| Crystal | Symmetry | Method | Result |
|---|---|---|---|
| monoclinic Ca₂Pt₂Al | C2/c, monoclinic | PBEsol | cell volume per atom 20.9 Å^3/atom |
| monoclinic La₄GeI₅ | C2/m, monoclinic | PBEsol | magnetization M 0.00 μB per atom |
| trigonal RuPd₂Al₃ | P3̄m1, trigonal | r²SCAN | cell volume per atom 13.8 Å^3/atom |
| tetragonal Li₄(CN₂)S | P4/mmm, tetragonal | r2SCAN+rVV10 | conduction-band density of states effective mass 0.60 m_e; lightest principal electron mass 0.56 m_e; heaviest principal electron mass 0.70 m_e; interband spacing to the next-higher band at the electron band edge 2.66 eV; m*_DOS,h 2.51 m_e; hole effective mass in the lightest direction 0.82 m_e |
| BaB2C5 | C2 | PBEsol | E_form -0.20 eV atom⁻¹ |
| SrZn(CN2)2 | I-42d | PBEsol | cell volume per atom 13.5 Å^3/atom |
| orthorhombic Cs₂BiH | Pnma, orthorhombic | r²SCAN | cell volume per atom 44.6 Å^3/atom |
| orthorhombic ZrCuGe | Pnma, orthorhombic | r²SCAN | solar absorptance αs (flat surface) 49 %; Q_LSP (−ε′/ε″) at 300 nm 0.00; reflectance R at λ = 300 nm 43 %; luminous transmittance in daylight (10 nm film) 24 %; reflectance contrast between polarisations at 300 nm 2 points; intermediate principal plasma energy normalized to the largest 0.77 |